DFT results

| crystal | system | functional | remark | result |
|---|---|---|---|---|
| amorphous InGaZnO4 | O atom (bonded to 3 In; 3.81 Å from the defect) at an O vacancy (charge 0; the missing O was bonded to 2 In and 1 Ga; nearest metals Ga at 1.7 Å, In at 1.9 Å, In at 2.7 Å, In at 3.5 Å and In at 3.6 Å) | LAK on r2SCAN geometries | such values missed their lab check; a learned potential made the glass | quadrupole coupling C_Q of ¹⁷O 4.04 MHz |
| amorphous phase of In-Ga-Zn-O with 1:1:4 cation stoichiometry | O atom (bonded to 1 In and 3 Zn at 1.97 to 2.21 Å), quenched structure 2, no defects | r2SCAN | such values missed their lab check; a learned potential made the glass | quadrupole coupling C_Q of ¹⁷O -2.38 MHz; field-gradient asymmetry η 0.39 |
| amorphous phase of In-Ga-Zn-O with 10:1:1 cation stoichiometry | O atom (bonded to 2 In, 1 Ga and 1 Zn; 3.96 Å from the defect) at interstitial H (charge -1; as H on metal; nearest metals In at 1.8 Å, In at 2.1 Å, Ga at 2.9 Å, In at 3.6 Å and In at 3.7 Å) | r2SCAN | such values missed their lab check; a learned potential made the glass; usually not the lowest form at this charge | quadrupole coupling C_Q of ¹⁷O 1.91 MHz; field-gradient asymmetry η 0.76 |
| amorphous phase of In-Ga-Zn-O with 2:1:1 cation stoichiometry | O atom (bonded to 2 In and 2 Zn; 3.21 Å from the defect) at interstitial H (charge +1; as a hydroxyl; nearest metals Ga at 2.4 Å, In at 2.5 Å, Zn at 2.6 Å, In at 2.6 Å and Zn at 3.0 Å) | HSE06 on r2SCAN geometries | such values missed their lab check; a learned potential made the glass | quadrupole coupling C_Q of ¹⁷O -1.12 MHz |